Q: What does anisotropic Eliashberg theory in PBEsol give for Al2Zr3 in No. 136?
A: The Tc obtained by solving the anisotropic Eliashberg equations is 7.9 K.

Q: What does HSE06+D3 give for Ge2Mg3S6Sn in No. 164?
A: The volume is 19 Å³/atom.

Task: estimate the r2SCAN meta-GGA result for C2NiPr in No. 38.
Answer: B0 149 GPa

Task: estimate the r2SCAN meta-GGA result for Sb3Sc4Se in No. 65.
Answer: formation energy per atom -1.3 eV per atom